DFT results

formula; case; functional; remark; Ga 1s BE shift (initial state only) vs. mean Ga BE of the defect-free film [eV]; change in the atom's initial-state Ga 1s binding energy on introducing the defect [eV]
a-InGaZnO4; "Ga atom (bonded to 4 O; 3.84 Å from the defect) at an O vacancy holding two H (charge +2; as one H on metal and a hydroxyl; the missing O was bonded to 3 In and 1 Zn; nearest metals In at 1.8 Å, Zn at 2.0 Å, In at 2.4 Å, In at 2.6 Å and Ga at 3.5 Å)"; DFT-r2SCAN; "not checked against measurements; a learned potential made the glass; includes a lasting rearrangement of the glass; without the cell's charged background, about 0.2 eV higher per unit of positive charge; with the core hole its sign may differ"; 0.26; -0.21